DFT results

According to r2SCAN+rVV10, a substitutional scandium impurity at the titanium site (ScTi) in TiNbGe (space group P4/nmm, #129) (1 out of 8) (remark: doubtful: it includes the strain energy of another functional's geometry) has a substitution energy of 0.71 eV. According to DFT (LDA), a substitutional bismuth impurity at the magnesium site (BiMg) (11-fold site) in beta′-Mg₉Si₅ (1 out of 18) (remark: doubtful: it includes the strain energy of another functional's geometry) has a substitution energy of 1.22 eV. According to r2SCAN+rVV10, a substitutional germanium impurity at the arsenic site (GeAs) in Ba₂ScAsO₆ (space group Fm-3m, #225) (1 out of 4) has a substitution energy of 0.42 eV. At the r2SCAN+D3(BJ) level, Ga substituting for Al in CaScAu4Al2 (space group R-3m) (1 in 8) shows a substitution energy of 0.24 eV. At the r2SCAN+D4 level, a substitutional silver impurity at the cadmium site (AgCd) (site 3 of 3) in Cd₃Hg₄ZnS₈ (space group Pm, #6) (1 out of 6) shows a substitution energy of 2.16 eV. According to GAM, a substitutional arsenic impurity at the selenium site (AsSe) (site 1 of 2) in MgCd₇Se₃Te₅ (space group Cm, #8) (1 out of 6) has a substitution energy of 1.93 eV. According to SevenNet-0 (machine-learned potential), a substitutional sulfur impurity at the arsenic site (SAs) (site 1 of 3) in Ga₇BAs₄Sb₄ (space group Amm2, #38) (1 out of 8) has a substitution energy of -0.32 eV. At the r2SCAN+rVV10 level, a substitutional iron impurity at the iridium site (FeIr) (next to 6 Al, 4 Ir, 2 Ru and 2 Ti) in Ti₂Ru₃Ir₃Al₄ (space group Imm2, #44) (1 out of 6) shows a substitution energy of 1.92 eV. At the r2SCAN+rVV10 level, Sb substituting for Cu (site 1 of 2) in Cu3AsS4 (space group Pmn21) (1 in 12) (remark: doubtful: it includes the strain energy of another functional's geometry) shows a substitution energy of 1.87 eV. According to DFT-PBEsol, a substitutional tantalum impurity at the barium site (TaBa) in cubic BaFeO₃ (space group Pm-3m, #221) (1 out of 8) (remark: doubtful) has a substitution energy of 0.34 eV. At the DFT (r2SCAN) level, Na substituting for In in zinc-blende InAs (space group F-43m) (1 in 16) shows a substitution energy of 1.95 eV. At the hybrid DFT (HSE06) level, a substitutional lead impurity at the aluminum site (PbAl) (site 3 of 5) in Ba₂Al₇Ge (space group P-4m2, #115) (1 out of 28) shows a substitution energy of 0.24 eV. At the r2SCAN+rVV10 level, a substitutional nickel impurity at the gold site (NiAu) (site 2 of 4) in Au₉AgIn₂ (space group P4/mmm, #123) (1 out of 18) (remark: doubtful: it includes the strain energy of another functional's geometry) shows a substitution energy of 0.22 eV. According to BEEF-vdW, Hg substituting for Au (12-fold site) in Au7Cu2 (space group P-62m) (1 in 21) has a substitution energy of 0.41 eV. According to PET-OMat-S+D3(BJ) (machine-learned potential), a substitutional strontium impurity at the calcium site (SrCa) in BaCaTe₄ (space group P4/nbm, #125) (1 out of 8) has a substitution energy of -0.16 eV. According to DFT-PBEsol, a substitutional hafnium impurity at the calcium site (HfCa) in Ca₂YAu₂AgIn₃ (space group Cm, #8) (1 out of 6) has a substitution energy of 0.75 eV. At the PET-OMat-S (machine-learned potential) level, a substitutional silver impurity at the cadmium site (AgCd) (site 1 of 3) in MgCd₃Hg₂Te₆ (space group P3m1, #156) (1 out of 9) shows a substitution energy of 0.93 eV. According to hybrid DFT (HSE06), a substitutional mercury impurity at the indium site (HgIn) in RhCu₂In (space group P4/mmm, #123) (1 out of 8) has a substitution energy of 0.81 eV. At the vdW-DF-cx level, Zn substituting for Ag in La4Au3Ag (space group Pm) (1 in 4) (remark: doubtful: it includes the strain energy of another functional's geometry) shows a substitution energy of -0.05 eV. At the DFT (r2SCAN) level, a substitutional lanthanum impurity at the calcium site (LaCa) in CaAl₄ (space group I4/mmm, #139) (1 out of 9) shows a substitution energy of -0.80 eV. At the DFT (r2SCAN) level, a substitutional zinc impurity at the indium site (ZnIn) in Ba₂InGa₃Ge₄ (space group P-4m2, #115) (1 out of 4) (remark: doubtful) shows a substitution energy of -0.24 eV. According to DFT-PBEsol, a substitutional cadmium impurity at the gallium site (CdGa) in LaPdGaAl (space group R3m, #160) (1 out of 8) has a substitution energy of 1.03 eV. At the DFT-PBEsol level, a substitutional zirconium impurity at the lutetium site (ZrLu) in Lu₂MnSe₄ (space group I4₁/amd, #141) (1 out of 8) shows a substitution energy of 1.31 eV. At the hybrid DFT (HSE06) level, Cd substituting for Al (next to 7 Al and 5 W) in W2MoAl8 (space group C2/m) (1 in 24) shows a substitution energy of 2.19 eV.